Simulation summary

gaseous Mg(vinyl)Cl, name: chloro(vinyl)magnesium | ωB97M-V//ωB97X-D3(BJ) | C 2p share of the orbital emptied by vertical ionization 67 % | H 1s share of the orbital emptied by vertical ionization 13 % | Cl 3p share of the orbital emptied by vertical ionization 6 % | Mg 3s share of the orbital emptied by vertical ionization 6 % | C 2s share of the orbital emptied by vertical ionization 5 % | root-mean-square radius of the orbital emptied by vertical ionization 1.7 Å
gaseous CF3CF=CH2, name: 2,3,3,3-tetrafluoropropene | ωB97M-V//ωB97X-D3(BJ) | C 2p share of the orbital emptied by vertical ionization 77 % | F 2p share of the orbital emptied by vertical ionization 18 % | share of the orbital emptied by vertical ionization that lies outside the free atoms' occupied shells 5 % | root-mean-square radius of the orbital emptied by vertical ionization 1.4 Å
gaseous CHF2CHF, name: 1,2,2-trifluoroethyl radical | ωB97M-V//ωB97X-D3(BJ) | C 2p share of the orbital emptied by vertical ionization 72 % | F 2p share of the orbital emptied by vertical ionization 21 % | share of the orbital emptied by vertical ionization that lies outside the free atoms' occupied shells 4 % | root-mean-square radius of the orbital emptied by vertical ionization 1.3 Å
gaseous Cr(CO)2, name: dicarbonylchromium | ωB97M-V//ωB97X-D3(BJ) (remark: spin-contaminated) | C 2p share of the orbital emptied by vertical ionization 40 % | Cr 3d share of the orbital emptied by vertical ionization 35 % | O 2p share of the orbital emptied by vertical ionization 22 % | root-mean-square radius of the orbital emptied by vertical ionization 1.7 Å
gaseous Al(MeCp)Me2, name: dimethyl(methylcyclopentadienyl)aluminium | ωB97M-V//ωB97X-D3(BJ) | C 2p share of the orbital emptied by vertical ionization 90 % | root-mean-square radius of the orbital emptied by vertical ionization 2.3 Å
gaseous GeHMe3, name: trimethylgermane | ωB97M-V//ωB97X-D3(BJ) | C 2p share of the orbital emptied by vertical ionization 66 % | Ge 4p share of the orbital emptied by vertical ionization 19 % | H 1s share of the orbital emptied by vertical ionization 10 % | root-mean-square radius of the orbital emptied by vertical ionization 1.9 Å
gaseous Al(CH2Ph)Cl2, name: (benzyl)dichloroaluminium | ωB97M-V//ωB97X-D3(BJ) | C 2p share of the orbital emptied by vertical ionization 90 % | root-mean-square radius of the orbital emptied by vertical ionization 2.2 Å
gaseous TiCp2Me2, name: bis(cyclopentadienyl)dimethyltitanium | ωB97M-V//ωB97X-D3(BJ) | C 2p share of the orbital emptied by vertical ionization 82 % | Ti 3d share of the orbital emptied by vertical ionization 13 % | root-mean-square radius of the orbital emptied by vertical ionization 2.4 Å
gaseous CH3C≡CH, name: propyne | ωB97M-V//ωB97X-D3(BJ) | C 2p share of the orbital emptied by vertical ionization 90 % | H 1s share of the orbital emptied by vertical ionization 7 % | root-mean-square radius of the orbital emptied by vertical ionization 1.4 Å
gaseous InMe(AsH3), name: (arsine)(methyl)indium | ωB97M-V//ωB97X-D3(BJ) | C 2p share of the orbital emptied by vertical ionization 34 % | In 5s share of the orbital emptied by vertical ionization 30 % | In 5p share of the orbital emptied by vertical ionization 24 % | share of the orbital emptied by vertical ionization that lies outside the free atoms' occupied shells 5 % | root-mean-square radius of the orbital emptied by vertical ionization 2.0 Å
gaseous CH2=C=O, name: ketene | ωB97M-V//ωB97X-D3(BJ) | C 2p share of the orbital emptied by vertical ionization 72 % | O 2p share of the orbital emptied by vertical ionization 25 % | root-mean-square radius of the orbital emptied by vertical ionization 1.4 Å
gaseous OMCTS, name: octamethylcyclotetrasiloxane | ωB97M-V//ωB97X-D3(BJ) | C 2p share of the orbital emptied by vertical ionization 52 % | O 2p share of the orbital emptied by vertical ionization 32 % | Si 3p share of the orbital emptied by vertical ionization 5 % | H 1s share of the orbital emptied by vertical ionization 4 % | C 2s share of the orbital emptied by vertical ionization 4 % | root-mean-square radius of the orbital emptied by vertical ionization 2.4 Å
gaseous Sn(allyl)Cl3, name: (allyl)trichlorotin | ωB97M-V//ωB97X-D3(BJ) | C 2p share of the orbital emptied by vertical ionization 78 % | Cl 3p share of the orbital emptied by vertical ionization 10 % | root-mean-square radius of the orbital emptied by vertical ionization 2.1 Å
gaseous TiMeF3, name: trifluoro(methyl)titanium | ωB97M-V//ωB97X-D3(BJ) | C 2p share of the orbital emptied by vertical ionization 64 % | Ti 3d share of the orbital emptied by vertical ionization 21 % | H 1s share of the orbital emptied by vertical ionization 4 % | root-mean-square radius of the orbital emptied by vertical ionization 1.3 Å
gaseous CaMe2, name: dimethylcalcium | ωB97M-V//ωB97X-D3(BJ) | C 2p share of the orbital emptied by vertical ionization 86 % | C 2s share of the orbital emptied by vertical ionization 8 % | share of the orbital emptied by vertical ionization that lies outside the free atoms' occupied shells 4 % | root-mean-square radius of the orbital emptied by vertical ionization 2.3 Å
gaseous ZnMe(nBu), name: butyl(methyl)zinc | ωB97M-V//ωB97X-D3(BJ) | C 2p share of the orbital emptied by vertical ionization 80 % | H 1s share of the orbital emptied by vertical ionization 8 % | C 2s share of the orbital emptied by vertical ionization 5 % | share of the orbital emptied by vertical ionization that lies outside the free atoms' occupied shells 4 % | root-mean-square radius of the orbital emptied by vertical ionization 2.1 Å
gaseous AlEtCl2, name: dichloro(ethyl)aluminium | ωB97M-V//ωB97X-D3(BJ) | C 2p share of the orbital emptied by vertical ionization 55 % | Cl 3p share of the orbital emptied by vertical ionization 22 % | H 1s share of the orbital emptied by vertical ionization 12 % | Al 3s share of the orbital emptied by vertical ionization 4 % | root-mean-square radius of the orbital emptied by vertical ionization 2.0 Å
gaseous CH3CF=CH2, name: 2-fluoropropene | ωB97M-V//ωB97X-D3(BJ) | C 2p share of the orbital emptied by vertical ionization 81 % | F 2p share of the orbital emptied by vertical ionization 11 % | H 1s share of the orbital emptied by vertical ionization 5 % | root-mean-square radius of the orbital emptied by vertical ionization 1.4 Å
gaseous CF3CO, name: trifluoroacetyl radical | ωB97M-V//ωB97X-D3(BJ) | C 2p share of the orbital emptied by vertical ionization 41 % | O 2p share of the orbital emptied by vertical ionization 30 % | C 2s share of the orbital emptied by vertical ionization 16 % | F 2p share of the orbital emptied by vertical ionization 7 % | share of the orbital emptied by vertical ionization that lies outside the free atoms' occupied shells 6 % | root-mean-square radius of the orbital emptied by vertical ionization 1.4 Å
gaseous cod, name: 1,5-cyclooctadiene | ωB97M-V//ωB97X-D3(BJ) | C 2p share of the orbital emptied by vertical ionization 89 % | H 1s share of the orbital emptied by vertical ionization 9 % | root-mean-square radius of the orbital emptied by vertical ionization 1.7 Å
gaseous CF2CFCF2, name: pentafluoroallyl radical | ωB97M-V//ωB97X-D3(BJ) | C 2p share of the orbital emptied by vertical ionization 70 % | F 2p share of the orbital emptied by vertical ionization 24 % | share of the orbital emptied by vertical ionization that lies outside the free atoms' occupied shells 5 % | root-mean-square radius of the orbital emptied by vertical ionization 1.7 Å
gaseous BEt3, name: triethylborane | ωB97M-V//ωB97X-D3(BJ) | C 2p share of the orbital emptied by vertical ionization 63 % | H 1s share of the orbital emptied by vertical ionization 17 % | B 2p share of the orbital emptied by vertical ionization 16 % | root-mean-square radius of the orbital emptied by vertical ionization 2.0 Å
gaseous LaMe3, name: trimethyllanthanum | ωB97M-V//ωB97X-D3(BJ) | C 2p share of the orbital emptied by vertical ionization 70 % | La 5d share of the orbital emptied by vertical ionization 14 % | C 2s share of the orbital emptied by vertical ionization 5 % | root-mean-square radius of the orbital emptied by vertical ionization 1.6 Å
gaseous MgH(tBu), name: (tert-butyl)hydridomagnesium | ωB97M-V//ωB97X-D3(BJ) | C 2p share of the orbital emptied by vertical ionization 59 % | H 1s share of the orbital emptied by vertical ionization 30 % | share of the orbital emptied by vertical ionization that lies outside the free atoms' occupied shells 4 % | root-mean-square radius of the orbital emptied by vertical ionization 1.9 Å